DFT results

Crystal & Space group & Functional & Remark & NaSbTe2–NaSbSe2 mixing energy (R-3m endmembers as reference) [meV per atom] \\
\hline
ordered NaSbTe1.5Se0.5 & Pm & PW91 & doubtful: it includes the strain energy of another functional's geometry & 8.030 \\